First-principles data

La2YScO6 in No. 146 by LAK -> effective mass of electrons 0.81 m0
Be6NiO8 in No. 225 by hybrid DFT (HSE06) -> effective mass of electrons 0.84 m0
SrMgO2 in P3121 by DFT (r2SCAN) -> effective mass of electrons 0.41 m0
CoPSe in No. 29 by r2SCAN+rVV10 -> effective mass of electrons 1.47 m0
Mg2TiGeN4 in No. 31 by hybrid DFT (HSE06) -> effective mass of electrons 1.20 m0
CuAg2TaSSe3 in No. 8 by hybrid DFT (HSE06) -> effective mass of electrons 1.06 m0
TaOI2 in C2/m, sheet, 2 layers by HSE06+D3 -> effective mass of electrons 0.60 m0
CsAc2F7 in No. 65 by DFT (r2SCAN) -> effective mass of electrons 0.56 m0
Mg4In2AsPN8 in No. 6 by r2SCAN+D4 -> effective mass of electrons 0.25 m0
TlHF2 in No. 140 by DFT (LDA) (remark: doubtful) -> effective mass of electrons 0.38 m0
SnGeBi4Te8 in No. 10, 2D sheet, 2 monolayers by r2SCAN+rVV10 -> effective mass of electrons 0.10 m0
Fr3KBr4 in No. 65 by DFT (PBEsol) -> effective mass of electrons 0.33 m0
SrMg5Se2S4 in No. 5 by DFT (r2SCAN) -> effective mass of electrons 0.44 m0
AlSiTe in No. 166 by DFT (LDA) -> effective mass of electrons 0.59 m0
BeZn3Se3S in R3m by OFR2 -> effective mass of electrons 0.17 m0
AcTlSe2 in No. 166 by BEEF-vdW -> effective mass of electrons 0.24 m0